According to RPBE//r2SCAN+rVV10, the etch step *HfF4 + *O + HF(g) + H2O(g) → *HfF4-F + *O-H + H2O(g) (HF splitting its H-F bond over HfF4 and O, with H2O as the proton's relay) on fluorinated monoclinic HfO2(-111), with 18.3 F per nm² (at a site where one Hf atom starts bonded to O at 1.96, O at 1.98, O at 2.22, F at 2.01, F at 2.05, F at 2.14, F at 2.34 Å, 1.31 nm² cell) (remark: not checked against measurements; other bonds change too; the surface is metastable, as it has a lower form) has a reaction energy (from the separated reactants to the separated products) of 1.41 eV and a reaction energy (from the separated reactants to the separated products, at the best site found) of -0.05 eV.
According to optB88-vdW//rev-vdW-DF2, WOBr₃* on W(110) (remark: the same calculation in rev-vdW-DF2 missed its lab check on binding energies; a bond is so stretched that an adsorbate may be little more than its pieces; some starts fell apart, so it may be short-lived) has a harmonic free energy of adsorption at 10 Pa (200 °C) of -3.65 eV, a harmonic free energy of adsorption at 10 Pa (300 °C) of -3.34 eV and a harmonic free energy of adsorption at 10 Pa (400 °C) of -3.03 eV.
According to PBE0-D3(BJ)/SMD//B3LYP-D4, ethylenediamine-assisted hydrolysis of the Si–C bond in the low-k organosilicate cluster model Si(OH)₃–CH₃ in aqueous solution (1 M etchant, 3 more waters treated explicitly, associative channel) (remark: this method missed its lab check) has a Gibbs energy of the reactant complex relative to the separated reactants (25 °C) of 3.4 kJ/mol, a Gibbs energy of the first transition state relative to the separated reactants (Si-O forms and H transfer, 25 °C) of 58.9 kJ/mol, a Gibbs energy of the intermediate relative to the separated reactants (adduct, 25 °C) of 55.3 kJ/mol, a Gibbs energy of the second transition state relative to the separated reactants (Si-C breaks and H transfer, 25 °C) of 151.0 kJ/mol and a Gibbs energy of the product complex relative to the separated reactants (25 °C) of -86.9 kJ/mol.
According to rev-vdW-DF2, BuPO3H2 adsorbed on bare TiN(100) (coverage 0.56 per nm², reacted: split into C4H10PO3 (on Ti) and H (on Ti), 1 O-H bond opened) (remark: the same calculation in r2SCAN+rVV10 missed its lab check; other products may be lower) has a reactive adsorption energy from the gas (negative if exothermic) of -2.90 eV.
According to HSE06 (relaxed in HSE06), amorphous gallium zinc oxide (1:2 Ga:Zn) with one O replaced by N (on a fourfold-coordinated O site with Zn neighbors at 1.95, 1.97, 2.00 and 2.02 Å in the defect-free host) (remark: a learned potential made the glass; not checked against measurements, and a related check on crystals missed; one site in one model) has a reaction energy of filling the O vacancy (negative if favourable) (from ½N2, charge 0 when empty and -1 when filled, Fermi level at the conduction band minimum) of -0.02 eV and a reaction energy of filling the O vacancy (negative if favourable) (from ½N2, charge +2 when empty and -1 when filled, Fermi level at the conduction band minimum) of -0.54 eV.
At the r²SCAN level, an O atom (bonded to 2 Ga and 1 Zn at 1.82 to 1.99 Å) in a-InGaZnO₄ obtained at a quenching rate of 3 K ps⁻¹ (non-defective cell, melt-quench realization 5) (remark: such values missed their lab check; a learned potential made the glass) shows a quadrupole coupling C_Q of ¹⁷O of 4.26 MHz and a field-gradient asymmetry η of 0.54.
At the harmonic transition-state theory on rev-vdW-DF2 level, the surface reaction CH₂NH₂_ads → CH₂NH_ads + H_ads on single-crystal Ru(101̄1) (remark: this method missed its lab check on barriers) shows a log10 of the forward rate constant in s⁻¹ (200 °C) of 6.2, a log10 of the forward rate constant in s⁻¹ (300 °C) of 7.3, a log10 of the forward rate constant in s⁻¹ (400 °C) of 8.2 and a log10 of the backward rate constant in s⁻¹ (300 °C, per site at unit coverages) of 0.9.
According to ωB97M-V//ωB97X-D3(BJ), the gas-phase dissociation SiCl(OEt)⁺ → Si(OEt) + Cl⁺ (remark: not checked against measurements) has a dissociation energy at 0 K of 8.72 eV.
According to ωB97M-V without VV10//ωB97X-D3(BJ), gaseous CF3CH2CHF2 (name: 1,1,1,3,3-pentafluoropropane) has a dipole moment of 1.49 D and a mean static electronic polarizability of 6.42 Å³.
At the r2SCAN+rVV10 on rescaled r2SCAN geometries level, oxygen in an interstitial position (Oᵢ) in Ni-Al compound Ni₃Al (space group No. 221) (lowest-energy site, O coordinated by 4 Ni and 2 Al, O from H₂O with H₂ as by-product) (remark: not checked against measurements; run without spin, though r2SCAN would give the crystal moments) shows a solution energy (without zero-point energy) of 1.99 eV and a solution energy (with zero-point energy from r2SCAN) of 1.77 eV.
At the rev-vdW-DF2//r2SCAN+rVV10 level, the reaction O-SiH2(NHtBu)* + H2O → O-SiH2(OH)* + tBuNH2 (co-reactant's ligand exchange; following O-H* + SiH2(NHtBu)2 → O-SiH2(NHtBu)* + tBuNH2; the grafted Si is bonded to one O of the surface) on amorphous SiO₂ with 4.1 OH groups per square nanometer (1.45 nm² simulation cell) (remark: not checked against measurements; one patch of a glass that a learned potential made; the by-product is still bonded) shows a reaction energy (from the separated reactants to the adsorbed products, before desorption) of -0.33 eV and a desorption energy of the gaseous product of 0.13 eV.
At the PBE0-D3(BJ)//ωB97X-D3(BJ) level, the gas-phase dissociation AlH(NH3) → AlH + NH3 (remark: not checked against measurements) shows a bond dissociation energy at 0 K of 0.58 eV.